Calculated properties

OH-terminated α-quartz SiO₂(0001) (9.7 geminal silanols/nm²), etch step (*O)2Si(OH)2 + HCl(g) + H2O(g) → (*O)2SiCl(OH) + H2O(g) + H2O(g) (HCl replacing OH, with H2O as the proton's relay), periodic surface cell, 1.44 nm² in area by r2SCAN+rVV10 (remark: the saddle covers only a later part of the step) => TS Bader partial charge on the reacting Si atom 3.28 e, TS Bader partial charge on the reacting Cl atom -0.77 e